Calculated properties

## Nb₂RhPt₆ (C2/m, no. 12)
r2SCAN results
interband imaginary permittivity ε″ at 3 eV: 28
interband imaginary permittivity ε″ at 5 eV: 8.7

## ScNiSi (Pnma)
r2SCAN results
interband imaginary permittivity ε″ at 0.5 eV: 56
interband imaginary permittivity ε″ at 0.75 eV: 25
interband imaginary permittivity ε″ at 1 eV: 22
interband imaginary permittivity ε″ at 1.25 eV: 21
interband imaginary permittivity ε″ at 1.5 eV: 16
interband imaginary permittivity ε″ at 2 eV: 19

## Zr₂Ta₂Ru (I4/mmm, no. 139)
r2SCAN results
interband imaginary permittivity ε″ at 3 eV: 18
interband imaginary permittivity ε″ at 5 eV: 12

## La₂NiSi₃ (P6/mmm, no. 191)
r2SCAN results
interband imaginary permittivity ε″ at 3 eV: 13
interband imaginary permittivity ε″ at 5 eV: 9.3

## Y₄N₃S (R-3m, no. 166)
r2SCAN results
interband imaginary permittivity ε″ at 0.5 eV: 18
interband imaginary permittivity ε″ at 0.75 eV: 24
interband imaginary permittivity ε″ at 1 eV: 7.7
interband imaginary permittivity ε″ at 1.25 eV: 4.0
interband imaginary permittivity ε″ at 1.5 eV: 1.8
interband imaginary permittivity ε″ at 2 eV: 0.22

## TaNb₂Ga₂ (P4/mbm, no. 127)
r2SCAN results
interband imaginary permittivity ε″ at 3 eV: 16
interband imaginary permittivity ε″ at 5 eV: 11

## Ti₄Ru (R-3m, no. 166)
r2SCAN results
interband imaginary permittivity ε″ at 3 eV: 21
interband imaginary permittivity ε″ at 5 eV: 9.6

## MgCu₂Al (Fm-3m, no. 225)
r2SCAN results
interband imaginary permittivity ε″ at 3 eV: 10
interband imaginary permittivity ε″ at 5 eV: 4.7

## RuAl8 (I4/mmm)
r2SCAN results
interband imaginary permittivity ε″ at 0.5 eV: 142
interband imaginary permittivity ε″ at 0.75 eV: 109
interband imaginary permittivity ε″ at 1 eV: 65
interband imaginary permittivity ε″ at 1.25 eV: 44
interband imaginary permittivity ε″ at 1.5 eV: 35
interband imaginary permittivity ε″ at 2 eV: 29

## Ca₂MgCu₃As₄ (P-4m2, no. 115)
r2SCAN results
interband imaginary permittivity ε″ at 3 eV: 14
interband imaginary permittivity ε″ at 5 eV: 8.0

## A15 Ti₃Pd
r2SCAN results
interband imaginary permittivity ε″ at 3 eV: 10
interband imaginary permittivity ε″ at 5 eV: 9.1

## Mn₅FeCo₄ (P4/mmm, no. 123)
r2SCAN results
interband imaginary permittivity ε″ at 0.5 eV: 96
interband imaginary permittivity ε″ at 0.75 eV: 56
interband imaginary permittivity ε″ at 1 eV: 37
interband imaginary permittivity ε″ at 1.25 eV: 26
interband imaginary permittivity ε″ at 1.5 eV: 21
interband imaginary permittivity ε″ at 2 eV: 17

## LaRh₃GeB (Cmcm, no. 63)
r2SCAN results
interband imaginary permittivity ε″ at 3 eV: 14
interband imaginary permittivity ε″ at 5 eV: 8.6

## Y2Mg3Ga4 (Cmce)
r2SCAN results
interband imaginary permittivity ε″ at 3 eV: 14
interband imaginary permittivity ε″ at 5 eV: 5.5

## HfTaV₂Ge₂ (P4mm, no. 99)
r2SCAN results
interband imaginary permittivity ε″ at 0.5 eV: 61
interband imaginary permittivity ε″ at 0.75 eV: 52
interband imaginary permittivity ε″ at 1 eV: 36
interband imaginary permittivity ε″ at 1.25 eV: 31
interband imaginary permittivity ε″ at 1.5 eV: 27
interband imaginary permittivity ε″ at 2 eV: 23

## Zr2NiAl3 (P63/mmc)
r2SCAN results
interband imaginary permittivity ε″ at 0.5 eV: 51
interband imaginary permittivity ε″ at 0.75 eV: 43
interband imaginary permittivity ε″ at 1 eV: 32
interband imaginary permittivity ε″ at 1.25 eV: 24
interband imaginary permittivity ε″ at 1.5 eV: 21
interband imaginary permittivity ε″ at 2 eV: 21

## NdMnGe (P4/nmm, no. 129)
r2SCAN results
interband imaginary permittivity ε″ at 0.5 eV: 8.3
interband imaginary permittivity ε″ at 0.75 eV: 26
interband imaginary permittivity ε″ at 1 eV: 23
interband imaginary permittivity ε″ at 1.25 eV: 22
interband imaginary permittivity ε″ at 1.5 eV: 21
interband imaginary permittivity ε″ at 2 eV: 22

## BaCa₅Zn₆ (Cmmm, no. 65)
r2SCAN results
interband imaginary permittivity ε″ at 0.5 eV: 94
interband imaginary permittivity ε″ at 0.75 eV: 37
interband imaginary permittivity ε″ at 1 eV: 18
interband imaginary permittivity ε″ at 1.25 eV: 10
interband imaginary permittivity ε″ at 1.5 eV: 7.7
interband imaginary permittivity ε″ at 2 eV: 11

## La3NiPt2Zn3 (P-62m)
r2SCAN results
interband imaginary permittivity ε″ at 3 eV: 9.9
interband imaginary permittivity ε″ at 5 eV: 7.7

## Y₃Cu₇Zn₂ (R-3m, no. 166)
r2SCAN results
interband imaginary permittivity ε″ at 3 eV: 6.7
interband imaginary permittivity ε″ at 5 eV: 7.5

## Hf₂RuAu₃ (P4mm, no. 99)
r2SCAN results
interband imaginary permittivity ε″ at 0.5 eV: 14
interband imaginary permittivity ε″ at 0.75 eV: 24
interband imaginary permittivity ε″ at 1 eV: 23
interband imaginary permittivity ε″ at 1.25 eV: 24
interband imaginary permittivity ε″ at 1.5 eV: 16
interband imaginary permittivity ε″ at 2 eV: 16

## Sr₃Au₄Al₂ (C2/m, no. 12)
r2SCAN results
interband imaginary permittivity ε″ at 3 eV: 6.2
interband imaginary permittivity ε″ at 5 eV: 5.2

## Au₇As (Fm-3m, no. 225)
r2SCAN results
interband imaginary permittivity ε″ at 3 eV: 9.1
interband imaginary permittivity ε″ at 5 eV: 5.3

## lithium iron arsenide (LiFeAs) (P4/nmm, no. 129)
r2SCAN results
interband imaginary permittivity ε″ at 0.5 eV: 3.3
interband imaginary permittivity ε″ at 0.75 eV: 3.3
interband imaginary permittivity ε″ at 1 eV: 6.8
interband imaginary permittivity ε″ at 1.25 eV: 14
interband imaginary permittivity ε″ at 1.5 eV: 14
interband imaginary permittivity ε″ at 2 eV: 16